Crystal	Symmetry	System	expt.	Functional	Result
monoclinic SiSSe	C2/m	(001) in-plane biaxial strain of -1.5%	-	HSE06+D3	calculated lowest direct bandgap 3.764 eV; energy difference ΔE with respect to the unstrained lattice 2.664 meV/atom; mean in-plane normal stress in the tension-positive convention -0.976 GPa
rocksalt PbSe	Fm-3m	-	smallest direct gap = 0.29 eV (rocksalt, 300 K)	B3LYP	calculated lowest direct bandgap 1.451 eV
CaZnBr2	R-3m	-	-	HSE06 hybrid DFT	calculated lowest direct bandgap 3.350 eV; mh* (harmonic average over directions) 1.101 mₑ; c11 19.01 GPa; c12 3.87 GPa; c13 0.31 GPa; c33 1.94 GPa
tetragonal In2SSe2	I41md	-	-	DFT (PBEsol)	calculated lowest direct bandgap 1.362 eV